First-principles data

With DFT (r2SCAN), we obtain for orthorhombic VTa2NbO8 (Imm2) (remark: doubtful: it includes the strain energy of another functional's geometry) a formation energy of -2.88 eV per atom.

Calculations on tetragonal Al2PbSnO6 (P4/mmm) with MACE-MPA-0 (machine-learned potential) yield a formation energy of -0.79 eV per atom.

With PBE+U, we obtain for rhombohedral Ba3LaNiO6 (R-3c) a formation energy of -2.72 eV per atom.

Calculations on trigonal Ge2BiGaTe5 (P3m1) (P3m1 ordering, 10% unlike pairs) with SCAN (remark: doubtful: it includes the strain energy of another functional's geometry) yield a formation energy of -0.08 eV per atom.

With DFT (r2SCAN), we obtain for ScSr2NbO6 (P4/mmm) a formation energy of -3.36 eV per atom.

With DFT (PBE), we obtain for Sn7Si5 (P3m1) a formation energy of 0.17 eV per atom.

Calculations on trigonal Sn3TeSe5 (P3m1) with optB88-vdW (remark: doubtful: it includes the strain energy of another functional's geometry) yield a formation energy of -0.22 eV per atom.

Calculations on monoclinic Ag4CuInSn2 (Pm) with DFT (PBEsol) (remark: doubtful: it includes the strain energy of another functional's geometry) yield a formation energy of 0.02 eV per atom.

With DFT (LDA), we obtain for rhombohedral InBN2 (R-3m) (remark: doubtful: it includes the strain energy of another functional's geometry) a formation energy of 0.35 eV per atom.

With BLYP, we obtain for monoclinic PdPtNi2Si4 (Pm) a formation energy of -0.32 eV per atom.

With DFT (PBEsol), we obtain for cubic Sr2PbNbO6 (Fm-3m) a formation energy of -2.36 eV per atom.

Calculations on trigonal NbMo2S3Se3 (P3m1) with PBE+D3(BJ) yield a formation energy of -0.90 eV per atom.

With PBE+U, we obtain for trigonal K3YV2O8 (P-3m1) a formation energy of -2.74 eV per atom.

With PBE+D3(BJ), we obtain for trigonal AgGaSSe (P3m1) a formation energy of -0.10 eV per atom.

Calculations on rhombohedral Na2TaNbO6 (R3) with TPSS (remark: doubtful: it includes the strain energy of another functional's geometry) yield a formation energy of -2.59 eV per atom.

With SevenNet-0 (machine-learned potential), we obtain for trigonal Sn3SSe5 (P3m1) (remark: doubtful: it includes the strain energy of another functional's geometry) a formation energy of -0.35 eV per atom.

With SCAN, we obtain for Cs2PbSnI6 (P4/mmm) (remark: doubtful: it includes the strain energy of another functional's geometry) a formation energy of -1.20 eV per atom.

With DFT (PBE), we obtain for cubic In4Sb3P (P-43m) a formation energy of -0.12 eV per atom.

With MACE-MPA-0 (machine-learned potential), we obtain for hexagonal NbCrN2 (P-6m2) a formation energy of -0.64 eV per atom.

With SevenNet-0 (machine-learned potential), we obtain for SnSiGe2 (P3m1) (P3m1 order with 17% unlike pairs) a formation energy of 0.05 eV per atom.

With DFT (PBE), we obtain for monoclinic VTaO4 (P21) a formation energy of -2.56 eV per atom.

Calculations on orthorhombic Ca2OCl2 (Cmmm) with SevenNet-0+D3(BJ) (machine-learned potential) yield a formation energy of -2.63 eV per atom.

Calculations on hexagonal GaTe (P63mc) with MACE-MPA-0+D3(BJ) (machine-learned potential) yield a formation energy of -0.33 eV per atom. When GaTe (C2/m) is measured, the formation enthalpy is -78.8 kJ/mol (298 K, calorimetry).

Calculations on tetragonal CoPt2Ni (I-4m2) with DFT (r2SCAN) (remark: doubtful: it includes the strain energy of another functional's geometry) yield a formation energy of -0.10 eV per atom.

With DFT (PBEsol), we obtain for tetragonal TiNi6Al (P4/mmm) (remark: doubtful: it includes the strain energy of another functional's geometry) a formation energy of -0.47 eV per atom.

With DFT (PBE), we obtain for Ge4STe3 (Pm) (remark: doubtful: it includes the strain energy of another functional's geometry) a formation energy of -0.11 eV per atom.

Calculations on orthorhombic Ti2NbMoAl12 (Pmmm) with DFT (PBEsol) yield a formation energy of -0.39 eV per atom.

Calculations on orthorhombic P2CO5 (Imm2) with DFT (r2SCAN) (remark: doubtful: it includes the strain energy of another functional's geometry) yield a formation energy of -0.83 eV per atom.

Calculations on tetragonal YSc2GaN4 (I-4m2) with DFT (PBEsol) yield a formation energy of -1.43 eV per atom.

Calculations on orthorhombic Cr2TaNbO8 (Amm2) with PBE+U yield a formation energy of -2.83 eV per atom.

With DFT (PBE), we obtain for monoclinic TaNiGeSi (Pm) a formation energy of -0.24 eV per atom.

Calculations on orthorhombic Mg3CdF8 (Cmcm) with DFT (PBE) yield a formation energy of -3.27 eV per atom.